Calculations on orthorhombic Lu₂SSe₂ in Immm (uniaxial strain ε = -1% along [001]) with AM05 yield a calculated energy gap of 0.80 eV. Calculations on TaNb2MoS8 in Pmm2 with r2SCAN+D3(BJ) yield a calculated energy gap of 0.00 eV. Calculations on rhombohedral ZrTiNi₂Si₂ (zirconium titanium nickel silicide) in R3m (in the ZrTiPt₂Si₂ lattice) with LDA yield a calculated energy gap of 0.65 eV. With LDA, we obtain for orthorhombic Co-Pt compound CoPt₂ in Immm (up-up-down-down antiferromagnetic order) a calculated energy gap of 0.00 eV. Calculations on monoclinic C₃₂H₁₆O₆ in P2₁/c (under an applied pressure of 3 GPa) with r2SCAN+rVV10 yield a calculated energy gap of 0.81 eV. With LAK, we obtain for tetragonal Sr₂ScRuO₆ (strontium scandium ruthenium oxide) in P4/mmm a calculated energy gap of 0.00 eV. Calculations on trigonal Ta₂N (tantalum nitride) in P3̄1m (+0.75% (0001) biaxial strain) with HSE06 yield a calculated energy gap of 0.00 eV. In experiments on unstrained Ta2N (hexagonal, P63/mmc), the band gap is 0 eV (metallic, no gap). Calculations on triclinic C₁₆H₈F₄I₂N₂O₂ in P1̄ with HSE06+D3 yield a calculated energy gap of 2.79 eV.